Y3AuZn2 (P-3m1) / r²SCAN / resistivity ρ at 300 K 52 μΩ-cm
ZrAgGa2 (P4/mmm) / GGA-PBEsol / resistivity ρ at 300 K 16 μΩ-cm
copper (Fm-3m), biaxial ε_∥ = +1%, (110) plane / r²SCAN / resistivity ρ at 300 K 2 μΩ-cm; vs experiment: unstrained Cu (Fm-3m): resistivity = 1.68 μΩ cm (bulk)
Sr2LaAl9 (R-3m) / r²SCAN / resistivity ρ at 300 K 37 μΩ-cm